Q: What does Boltzmann equation in PET-MAD, on a structure that the potential relaxed and DFT didn't give for HgIn2SiAs4 [I-42m] (temperature: 300, grain: 50)?
A: The average lattice thermal conductivity at room temperature for a grain size of 50 nm (BTE, machine-learning potential) is 2.06 W/(m K).

Q: What does Boltzmann equation in PET-MAD, on a structure that the potential relaxed and DFT didn't give for PbPt2O6 [Pbcn] (temperature: 300, grain: 50)?
A: The average lattice thermal conductivity at room temperature for a grain size of 50 nm (BTE, machine-learning potential) is 4.30 W/(m K).

Q: What does Boltzmann equation in PET-OMat, on a structure that the potential relaxed and DFT didn't give for Ba2FeSbO6 [Fm-3m] (temperature: 300, grain: 50)?
A: The average lattice thermal conductivity at room temperature for a grain size of 50 nm (BTE, machine-learning potential) is 3.55 W/(m K).

Task: estimate the Boltzmann equation in PET-MAD, on a structure that the potential relaxed and DFT didn't result for CuRhO2 [P63/mmc] (temperature: 300, grain: 50).
Answer: average lattice thermal conductivity at room temperature for a grain size of 50 nm (BTE, machine-learning potential) 20.49 W/(m K)

Task: estimate the Boltzmann equation in PET-MAD, on a structure that the potential relaxed and DFT didn't result for SrThAsP [I41md] (temperature: 300, grain: 50).
Answer: average lattice thermal conductivity at room temperature for a grain size of 50 nm (BTE, machine-learning potential) 3.11 W/(m K)

Task: estimate the Boltzmann equation in PET-MAD, on a structure that the potential relaxed and DFT didn't result for bismuth(III) selenide [R-3m] (temperature: 300, grain: 50).
Answer: average lattice thermal conductivity at room temperature for a grain size of 50 nm (BTE, machine-learning potential) 1.18 W/(m K)

Q: What does Boltzmann equation in PET-MAD, on a structure that the potential relaxed and DFT didn't give for sodium cuprate(III) [C2/m] (temperature: 300, grain: 50)?
A: The average lattice thermal conductivity at room temperature for a grain size of 50 nm (BTE, machine-learning potential) is 10.64 W/(m K).

Task: estimate the Boltzmann equation in PET-MAD, on a structure that the potential relaxed and DFT didn't result for BaNiO3 [P63/mmc] (temperature: 300, grain: 50).
Answer: average lattice thermal conductivity at room temperature for a grain size of 50 nm (BTE, machine-learning potential) 11.92 W/(m K)